Calculated properties

At the r2SCAN+rVV10, Reuss's bound at 300 K level, Li2MgCl4 [Fd-3m] shows a r2SCAN Reuss-averaged bulk modulus at 300 K of 31.6 GPa.
According to r2SCAN, Reuss's bound at 300 K, Mn4GaSe8 [F-43m] has a r2SCAN Reuss-averaged bulk modulus at 300 K of 48.0 GPa.
At the r2SCAN, Reuss's bound at 300 K level, Al3TaN4 [P63/mmc] shows a r2SCAN Reuss-averaged bulk modulus at 300 K of 287.0 GPa.
According to r2SCAN, Reuss's bound at 300 K, LiGaO2 [I-42d] has a r2SCAN Reuss-averaged bulk modulus at 300 K of 90.5 GPa.
According to r2SCAN, Reuss's bound at 300 K, La2OTe2 [Ibam] has a r2SCAN Reuss-averaged bulk modulus at 300 K of 55.8 GPa.
At the r2SCAN+rVV10, Reuss's bound at 300 K level, Bi2O(SeO3)(SeO4) [C2/c] shows a r2SCAN Reuss-averaged bulk modulus at 300 K of 41.8 GPa.
At the r2SCAN, Reuss's bound at 300 K level, TiSiAs [P4/nmm] shows a r2SCAN Reuss-averaged bulk modulus at 300 K of 127.8 GPa.
At the r2SCAN, Reuss's bound at 300 K level, Ba4Nd2Cu5TaO14 [P4/mbm] shows a r2SCAN Reuss-averaged bulk modulus at 300 K of 98.4 GPa.
At the r2SCAN, Reuss's bound at 300 K level, LiAl3 [P63/mmc] shows a r2SCAN Reuss-averaged bulk modulus at 300 K of 60.7 GPa.
According to r2SCAN, Reuss's bound at 300 K, LiCuSi2B12 [Pc] has a r2SCAN Reuss-averaged bulk modulus at 300 K of 171.8 GPa.
At the r2SCAN, Reuss's bound at 300 K level, ThTaN3 [Pnma] shows a r2SCAN Reuss-averaged bulk modulus at 300 K of 246.5 GPa.
At the r2SCAN, Reuss's bound at 300 K level, LiRhAl2 [Cmcm] shows a r2SCAN Reuss-averaged bulk modulus at 300 K of 110.4 GPa.
According to r2SCAN, Reuss's bound at 300 K, orthorhombic strontium hafnium oxide [Pnma] has a r2SCAN Reuss-averaged bulk modulus at 300 K of 160.9 GPa.
According to r2SCAN, Reuss's bound at 300 K, CsYSc4Zr2N8 [R-3m] has a r2SCAN Reuss-averaged bulk modulus at 300 K of 158.0 GPa.